| Formula | Symmetry | Case | Theory | Remark | Result | measured |
|---|---|---|---|---|---|---|
| CaO2 | - | (001) film, about 14 Å thick, with barium in place of the outermost calcium | HISS | - | calculated band gap Eg 2.27 eV | - |
| hexagonal La3TiSb5 | P63/mcm, no. 193 | substitutional zirconium on the titanium site, substitution level 1/4 | HSE06 | - | energy of substitution -0.62 eV | - |
| orthorhombic Sn2Ge3SiN8 | Imm2, no. 44 | neutral silicon antisite on the germanium site (4-fold site), 28-atom cell, μi = μi(pure element) | r2SCAN | - | ΔEf -1.82 eV | - |
| TiNb2N3 | P-6m2 | neutral Ti vacancy, 48-atom cell, from the pure elements | OFR2 | doubtful: it includes the strain energy of another functional's geometry | ΔEf 3.10 eV | - |
| tetragonal BiOBr | P4/nmm | sheet, 2 layers | r2SCAN+rVV10 | - | ionisation energy 7.48 eV | BiOBr (P4/nmm): ionisation energy 5.94 eV (as-prepared powder, UPS) |
| monoclinic Pt2Pd3Zn2 | C2/m, no. 12 | - | r2SCAN | - | closest atom–atom distance 2.626 Å | - |
| orthorhombic NaBi3O4Br2 | Amm2, no. 38 | - | HSE06 | - | calculated max. energy gap near EF 3.222 eV; calculated HOMO-LUMO gap 3.222 eV | - |
| Ta3Pt | Pm-3n | - | PBEsol | - | arithmetic mean of the Voigt and Reuss shear moduli 101.3 GPa; VRH Young's modulus 266.9 GPa; elastic tensor component C11 461.1 GPa; elastic tensor component C12 135.6 GPa; elastic tensor component C44 72.99 GPa; ν_VRH 0.318 | - |
| rhombohedral ScBiTe3 | R3m, no. 160 | sheet, 2-layer stack | HSE06+D3 | - | calculated band gap Eg 0.64 eV | - |
| monoclinic Ga2Al2NP3 | Pm, no. 6 | substitutional arsenic on the nitrogen site (next to 2 Al and 2 Ga), substitution level 1/4 | HLE16 | - | calculated max. energy gap near EF 1.234 eV; calculated HOMO-LUMO gap 1.234 eV | - |
| Zr2Zn3Al2Sn | F222 | - | r2SCAN | - | E_f -0.42 eV/atom | - |
| Ag2MnI4 | P-42m | Cu substituting for Mn, 1 in 4 | rVV10 | - | energy of substitution 0.97 eV | - |
| cubic IrBiTe | P213, no. 198 | - | HSE06 | - | lattice constant a 6.524 Å; ρ 12.65 g/cm^3; average nearest-neighbor distance 2.688 Å; average nearest-neighbor distance around Te (CN = 4) 2.720 Å | IrBiTe (mayingite, Pa-3): density 12.77 g/cm³ (from X-ray cell) |
| monoclinic Y2Co2Ga | C2/c, no. 15 | - | MACE-MPA-0 (machine-learned potential) | - | mean atomic volume 18.4 Å³/atom | - |
| hexagonal Co3NiCu2 | P-6m2, no. 187 | - | PBEsol | - | E_f 0.06 eV/atom | - |
| V3AlN | Cmcm | - | HSE06 | - | E_f -0.72 eV/atom | - |